Computed values

1. ordered GeSe0.75S0.25 in Cm, no. 8: SevenNet-l3i5 (machine-learned potential) (remark: doubtful: it includes the strain energy of another functional's geometry) energy of mixing from GeS and GeSe in the P3m1 structure -0.705 meV/atom